Calculated properties

## Cs2NpSnTe4 (P2/m)
HSE06 hybrid DFT results
calculated direct band gap: 0.53 eV

## Co5Mn2SiB2 (#127)
r2SCAN meta-GGA results
second-order elastic constant C11: 384 GPa
second-order elastic constant C12: 145 GPa
second-order elastic constant C13: 174 GPa
second-order elastic constant C33: 362 GPa
second-order elastic constant C44: 172 GPa
second-order elastic constant C66: 123 GPa

## Rb2Pb3Br8 (C2/m)
r2SCAN+rVV10 results
formation energy relative to the convex hull: 57 meV/atom
cohesion energy: 3.07 eV per atom
crystal density: 4.51 g/cm^3
formation energy E_f calculated with spin–orbit coupling (SOC): -1.252 eV per atom

## InNiCoSc (#216)
r2SCAN meta-GGA results
net spin moment: 0.0 μB/atom

## TiLi3F8 (#63)
HSE06 hybrid DFT results
calculated energy band gap: 3.9 eV

## AlPt2Ca2 (#15)
r2SCAN meta-GGA results
mean Bader atomic volume of calcium: 14.0 Å3
mean Bader atomic volume of platinum: 32.6 Å3
mean Bader atomic volume of aluminum: 13.3 Å3

## Zn2RuLa6 (#38)
r2SCAN meta-GGA results
spectral reflectance R(λ) at 450 nm: 61 %
spectral reflectance R(λ) at 550 nm: 61 %
spectral reflectance R(λ) at 633 nm: 64 %
spectral reflectance R(λ) at 650 nm: 65 %

## Ti4CAs2N (P-3m1)
r2SCAN meta-GGA results
CIE L*: 76
CIELAB red-green coordinate a*: 1
CIELAB yellow-blue coordinate b*: 2
CIELAB chroma C*: 2

## AlFeIr2 (#123)
r2SCAN meta-GGA results
largest magnetic moment from the spin density integrated over an atomic sphere: 3.35 μ_B

## (C6H8N2)(C6I2F4) (P-1)
r2SCAN+rVV10 results
mean Bader atomic volume of carbon: 9.3 Å3
mean Bader atomic volume of hydrogen: 6.6 Å3
mean Bader atomic volume of nitrogen: 15.2 Å3
mean Bader atomic volume of iodine: 41.6 Å3
mean Bader atomic volume of fluorine: 14.8 Å3

## Ni9Sc2Ba (#166)
r2SCAN meta-GGA results
magnetisation μ_0M: 0.14 T
spin polarization at E_F: -40 %

## Y6SbP4 (Cmcm)
r2SCAN meta-GGA results
average QTAIM charge of Y: 1.67 e
average QTAIM charge of Sb: -1.96 e
average QTAIM charge of P: -2.02 e